Calculated properties

According to SevenNet-0 (machine-learned potential), LiPt2Sn [P63/mmc] has a formation energy of -0.51 eV per atom.
According to r2SCAN meta-GGA, Al4GaIn5As2Sb8 [C2] has a density ρ of 5.074 g cm⁻³, an average nearest-neighbor distance of 2.667 angstrom, a lattice parameter along the a axis of 6.268 angstrom, a lattice parameter b of 31.25 angstrom, a unit-cell parameter c of 6.267 angstrom and a conventional-cell β of 90.16 °.
According to DFT (PBEsol), Mg2HgSeTe2(100) [Imm2] (9.0 Å film) has an electron affinity of 4.01 eV.
According to HSE06 hybrid DFT, a two-dimensional (2D) nanosheet of molybdenum disulfide has an electron affinity of 4.00 eV.
According to DFT (PBE), NiHfGe2(100) [Pmn2_1] (3.9 Å film) has a density of states within about 0.2 eV of the Fermi energy of 0.513 states/eV per atom.
At the WC level, FeLiN(11-20) [P6_3mc] (8.8 Å film) (remark: doubtful: it includes the strain energy of another functional's geometry) shows an E_surf of 1.70 J/m2.
At the DFT (PBEsol) level, a neutral N vacancy (next to 2 In and 4 Y) in YScIn2N4 [P4/mmm] (32-atom cell, from the pure elements) shows an E_form of 2.26 eV.
According to DFT (PBE), SnSi2Ge3 [Cm] has a calculated gap between the highest occupied and lowest unoccupied levels of 0.056 eV.
At the r²SCAN+rVV10 level, PbSi3C2Ge2 [Pm] (remark: doubtful: it includes the strain energy of another functional's geometry) shows a formation energy of 0.38 eV per atom.
At the r2SCAN meta-GGA level, a (110) surface slab of ZnMnS2 (about 7 Å thick ({100} on the underlying cubic axes)) shows a magnetization M of 1.23 Bohr magnetons per atom.
According to r²SCAN+D3(BJ), a phosphorus atom occupying a selenium lattice site (site 2 of 2) in W2SSe2Te [P3m1] (12.5% P) has a lattice parameter along the a axis of 3.324 angstrom, a unit-cell parameter c of 13.00 angstrom, an avg. dopant–NN distance (3 neighbors) of 2.372 angstrom and a volume change per atom of -0.935 %.
At the HSE06 hybrid DFT level, As substituting for Se (next to 3 Sb) in a sheet of GeSb2Se4 (under +2.4% of biaxial strain in its plane, 6.25% As) shows a calculated gap between the highest occupied and lowest unoccupied levels of 0.000 eV and a largest atomic spin magnetic moment of 0.101 μ_B.
According to DFT (PBEsol), the (110) surface of zinc-blende CdSe [F-43m] (4.3 Å film) has an E_vac − E_VBM of 5.73 eV. As measured, CdSe (wurtzite, P63mc) has an ionisation energy of 6.62 eV ((110) face, photothreshold).
At the HSEsol level, Si substituting for B (site 1 of 4) in AlBN2 [P3m1] (25% Si) shows a calculated width of the largest electronic gap close to EF of 3.342 eV, a calculated gap between the highest occupied and lowest unoccupied levels of 0.582 eV, a total magnetization of the cell of 0.999 μ_B and a largest atomic spin magnetic moment of 0.139 μ_B.
According to MACE-MPA-0 (machine-learned potential), the (010) surface of HfTiN2 [Pmmn] (6.6 Å film) has an E_surf of 1.37 J/m2.
At the DFT (PBE) level, Ge substituting for Si (site 1 of 8) in Ti2NbVSi8 [Pmm2] (12.5% Ge) shows a density of states within about 0.4 eV of the Fermi energy of 0.460 states/eV per atom.